DFT results

aqueous [Ga(C10H12N2O8)]⁻, distorted octahedral, singlet, ligand bound by 2 amine N and 4 carboxyl O; ligand, in any protonation state: ethylenediaminetetraacetate / ωB97M-V/SMD//B3LYP-D4 with no outer waters / lowest Wiberg bond order from Ga to the ligand's carboxyl O 0.43 / highest Wiberg bond order from Ga to the ligand's carboxyl O 0.47 / Wiberg bond order from Ga to the ligand's amine N 0.32